Calculated properties

Crystal & Space group & Theory & Result \\
\hline
Br4 Cr1 Rb2 & I4/mmm & vdW-DF-cx & magnetic moment per atom 0.57 μB per atom \\
Al1 In2 Mg1 Sr2 & P1 & LDA & near-Fermi-level density of states (DOS, window half-width ≈ 0.4 eV) 0.440 states/eV per atom \\